formula & space group & system & functional & remark & surface energy per unit area [J/m²] \\
\hline
TiWP$_2$ (10$\bar{1}$0) surface & P$\bar{3}$m1 & 11.0 Å thick layer & TM & doubtful: it includes the strain energy of another functional's geometry & 1.97 \\